First-principles data

Crystal; Symmetry; Functional; Electron band mass [m_0]
Cd3SSeTe; Imm2; rev-vdW-DF2; 0.04